Task: estimate the r2SCAN+SOC result for tetragonal Sc5GaTe4 (I4/m, no. 87) (remark: doubtful: it includes the strain energy of another functional's geometry).
Answer: ΔE_f -1.21 eV/atom